Task: estimate the DFT-PBEsol result for NaCuO [P4/mmm].
Answer: heat of formation -0.91 eV/atom

Task: estimate the DFT-PBEsol result for La$_2$ScTiO$_6$ [P4/mmm] (remark: doubtful: it includes the strain energy of another functional's geometry).
Answer: heat of formation -3.48 eV/atom

Q: What does DFT (LDA) give for SnZnTe$_2$ [P$\bar{6}$m2]?
A: The heat of formation is -0.11 eV/atom.

Task: estimate the DFT-PBEsol result for Y$_2$Mn$_2$Se$_7$ [Fd$\bar{3}$m] (remark: not the ground state).
Answer: heat of formation -0.99 eV/atom

Task: estimate the SevenNet-l3i5 (machine-learned potential) result for In$_2$O$_3$ [Pnma].
Answer: heat of formation -1.37 eV/atom
Experimentally, In2O3 (C-M2O3 type, Ia-3) has a formation enthalpy of -926 kJ/mol (298 K).

Q: What does DFT-r2SCAN give for Zr$_4$Nb$_2$CN$_5$ [P$\bar{3}$m1] (remark: doubtful)?
A: The heat of formation is -1.55 eV/atom.

Q: What does DFT-r2SCAN give for MoB$_2$ [P6$_3$/mmc]?
A: The heat of formation is -0.44 eV/atom.
When MoB2 (hexagonal, P6/mmm) is measured, the formation enthalpy is -96.3 kJ/mol (298 K).

Task: estimate the DFT-PBE result for MoTaS$_4$ [P$\bar{6}$m2] (remark: doubtful: it includes the strain energy of another functional's geometry).
Answer: heat of formation -1.03 eV/atom

Q: What does DFT (LDA) give for ordered MgS$_{0.5}$Se$_{0.5}$ [Ima2]?
A: The heat of formation is -1.39 eV/atom.

Task: estimate the PET-OMat-S (machine-learned potential) result for V$_8$N$_5$ [Cmmm].
Answer: heat of formation -0.96 eV/atom

Task: estimate the DFT-r2SCAN result for Mn$_4$C$_2$AsCl [P$\bar{6}$m2].
Answer: heat of formation -0.20 eV/atom

Q: What does DFT-PBE give for CoNi$_2$Cu [P3m1] (remark: doubtful: it includes the strain energy of another functional's geometry)?
A: The heat of formation is 0.07 eV/atom.